Simulation summary

| compound | space group | theory | energy of formation [eV/atom] | expt. |
|---|---|---|---|---|
| tetragonal scheelite VBiO4 | I4_1/a | r2SCAN | -2.12 | - |
| hexagonal Fe8Nb4Y | P6/mmm | r2SCAN | -0.01 | - |
| rhombohedral In3Na3Te2Se4 | R3m | r2SCAN | -0.88 | - |
| cubic PtKAs | P2_13 | r2SCAN | -0.65 | - |
| CaF2·4H2O | C2 | r2SCAN+D3 | -1.66 | - |
| Na2CaSb2 | P42/mnm | r2SCAN+rVV10 | -0.68 | - |
| orthorhombic AlTa2 | Cmmm | PBE | -0.23 | AlTa2 (P42/mnm): formation enthalpy = -34.2 kJ/mol (298 K, Knudsen effusion mass spectrometry) |
| cubic TaInF6 | Fm-3m | r2SCAN | -3.10 | - |
| GdI2Br | C2/m | r2SCAN+rVV10 | -1.75 | - |
| monoclinic OsMnCa2O6 | P2_1/m | r2SCAN | -2.33 | - |
| chalcopyrite AlAgTe2 | - | PBE | -0.36 | - |
| rhombohedral VLiS2 | R-3m | r2SCAN | -1.35 | - |
| LuPaO4 | I41/amd | r2SCAN | -3.98 | - |
| monoclinic As2Se3 | C2/m | r2SCAN+rVV10 | -0.12 | As2Se3 (phase not stated): formation enthalpy = -103 kJ/mol (single crystal, 298.15 K, uncertainty 21 kJ/mol, direct synthesis calorimetry) |
| hexagonal AuUSi | P6_3/mmc | PBE | -0.24 | - |
| monoclinic ReNbO4Cl4 | Cm | r2SCAN | -1.70 | - |